| formula | space group | theory | result |
|---|---|---|---|
| C<sub>14</sub>H<sub>12</sub>N<sub>2</sub>O<sub>4</sub> | P-1, #2 | r²SCAN+rVV10 | mean net atomic charge of C from Bader analysis 0.38 e; mean net atomic charge of H from Bader analysis 0.19 e; mean net atomic charge of O from Bader analysis -1.24 e; mean net atomic charge of N from Bader analysis -1.34 e |
| ThNa<sub>2</sub>KF<sub>8</sub> | I-4m2, #119 | r²SCAN | mean net atomic charge of K from Bader analysis 0.89 e; mean net atomic charge of Na from Bader analysis 0.92 e; mean net atomic charge of Th from Bader analysis 3.01 e; mean net atomic charge of F from Bader analysis -0.72 e |
| Al<sub>3</sub>ZnSc<sub>3</sub> | Imm2, #44 | r²SCAN | mean net atomic charge of Sc from Bader analysis 1.32 e; mean net atomic charge of Zn from Bader analysis -1.58 e; mean net atomic charge of Al from Bader analysis -0.79 e |
| AlSrB<sub>3</sub>O<sub>7</sub> | Cmme, #67 | r²SCAN | mean net atomic charge of Sr from Bader analysis 1.67 e; mean net atomic charge of Al from Bader analysis 2.59 e; mean net atomic charge of B from Bader analysis 2.43 e; mean net atomic charge of O from Bader analysis -1.65 e |
| BiRh<sub>2</sub>Y<sub>5</sub> | I4/mcm, #140 | r²SCAN | mean net atomic charge of Y from Bader analysis 1.40 e; mean net atomic charge of Rh from Bader analysis -2.46 e; mean net atomic charge of Bi from Bader analysis -2.06 e |
| K6Co2O7 | P21/c | r²SCAN+U | mean net atomic charge of K from Bader analysis 0.84 e; mean net atomic charge of Co from Bader analysis 1.66 e; mean net atomic charge of O from Bader analysis -1.19 e |
| Nb2Ni9Cu | P4/mmm | r²SCAN | mean net atomic charge of Nb from Bader analysis 1.28 e; mean net atomic charge of Ni from Bader analysis -0.29 e; mean net atomic charge of Cu from Bader analysis 0.02 e |
| Sc<sub>2</sub>Ba<sub>2</sub>Ge<sub>2</sub>O | I4/mmm, #139 | r²SCAN+rVV10 | mean net atomic charge of Ba from Bader analysis 1.16 e; mean net atomic charge of Sc from Bader analysis 1.62 e; mean net atomic charge of Ge from Bader analysis -2.04 e; mean net atomic charge of O from Bader analysis -1.49 e |
| AlCaSr | C2/m, #12 | r²SCAN | mean net atomic charge of Sr from Bader analysis 1.20 e; mean net atomic charge of Ca from Bader analysis 0.52 e; mean net atomic charge of Al from Bader analysis -1.68 e |
| YSr<sub>2</sub>TlBr<sub>8</sub> | P2/m, #10 | r²SCAN+rVV10 | mean net atomic charge of Tl from Bader analysis 0.70 e; mean net atomic charge of Sr from Bader analysis 1.60 e; mean net atomic charge of Y from Bader analysis 2.11 e; mean net atomic charge of Br from Bader analysis -0.75 e |
| InAgY | Pnma, #62 | r²SCAN | mean net atomic charge of Y from Bader analysis 1.66 e; mean net atomic charge of Ag from Bader analysis -1.05 e; mean net atomic charge of In from Bader analysis -0.61 e |
| ZrNaCsTe<sub>3</sub> | Cmcm, #63 | r²SCAN+rVV10 | mean net atomic charge of Cs from Bader analysis 0.82 e; mean net atomic charge of Na from Bader analysis 0.84 e; mean net atomic charge of Zr from Bader analysis 1.77 e; mean net atomic charge of Te from Bader analysis -1.14 e |
| Fe<sub>4</sub>O<sub>5</sub> | Cmcm, #63 | r²SCAN+U | mean net atomic charge of Fe from Bader analysis 1.67 e; mean net atomic charge of O from Bader analysis -1.34 e |
| AcNiRuO6 | P312 | r²SCAN+U | mean net atomic charge of Ni from Bader analysis 1.57 e; mean net atomic charge of Ac from Bader analysis 2.42 e; mean net atomic charge of Ru from Bader analysis 2.14 e; mean net atomic charge of O from Bader analysis -1.02 e |
| Rh<sub>4</sub>TaY<sub>2</sub>Ge<sub>3</sub> | P-4m2, #115 | r²SCAN | mean net atomic charge of Y from Bader analysis 1.78 e; mean net atomic charge of Ta from Bader analysis 1.17 e; mean net atomic charge of Rh from Bader analysis -1.06 e; mean net atomic charge of Ge from Bader analysis -0.17 e |
| FeV<sub>3</sub>As<sub>4</sub> | Pm, #6 | r²SCAN | mean net atomic charge of V from Bader analysis 1.13 e; mean net atomic charge of Fe from Bader analysis 0.58 e; mean net atomic charge of As from Bader analysis -0.99 e |
| BiSn<sub>2</sub>La<sub>5</sub> | I4/mcm, #140 | r²SCAN | mean net atomic charge of La from Bader analysis 1.06 e; mean net atomic charge of Sn from Bader analysis -1.76 e; mean net atomic charge of Bi from Bader analysis -1.81 e |
| Ru<sub>2</sub>CaGeSi | I4mm, #107 | r²SCAN | mean net atomic charge of Ca from Bader analysis 1.44 e; mean net atomic charge of Ru from Bader analysis -0.84 e; mean net atomic charge of Ge from Bader analysis -0.22 e; mean net atomic charge of Si from Bader analysis 0.45 e |
| ZnAg<sub>2</sub>LiCl<sub>6</sub> | P1, #1 | r²SCAN | mean net atomic charge of Li from Bader analysis 0.91 e; mean net atomic charge of Ag from Bader analysis 0.76 e; mean net atomic charge of Zn from Bader analysis 1.20 e; mean net atomic charge of Cl from Bader analysis -0.61 e |
| Ag<sub>2</sub>LiCsCl<sub>4</sub> | I-42m, #121 | r²SCAN+rVV10 | mean net atomic charge of Cs from Bader analysis 0.84 e; mean net atomic charge of Li from Bader analysis 0.90 e; mean net atomic charge of Ag from Bader analysis 0.58 e; mean net atomic charge of Cl from Bader analysis -0.72 e |
| YPt7Bi2P2 | I4/mmm | r²SCAN | mean net atomic charge of Y from Bader analysis 1.81 e; mean net atomic charge of Pt from Bader analysis -0.53 e; mean net atomic charge of Bi from Bader analysis 0.68 e; mean net atomic charge of P from Bader analysis 0.29 e |
| Pt<sub>2</sub>Ni<sub>12</sub>Ge<sub>7</sub> | P-6, #174 | r²SCAN | mean net atomic charge of Ni from Bader analysis -0.03 e; mean net atomic charge of Pt from Bader analysis -0.51 e; mean net atomic charge of Ge from Bader analysis 0.20 e |
| MoLaSr<sub>2</sub>O<sub>6</sub> | C2/m, #12 | r²SCAN+U | mean net atomic charge of Sr from Bader analysis 1.62 e; mean net atomic charge of La from Bader analysis 2.08 e; mean net atomic charge of Mo from Bader analysis 2.67 e; mean net atomic charge of O from Bader analysis -1.33 e |
| Sn<sub>3</sub>In<sub>7</sub> | C2/m, #12 | r²SCAN | mean net atomic charge of In from Bader analysis 0.09 e; mean net atomic charge of Sn from Bader analysis -0.21 e |